DFT-PBEsol gives NaGaF4 [Cmcm] a volume of 13.2 A^3/atom.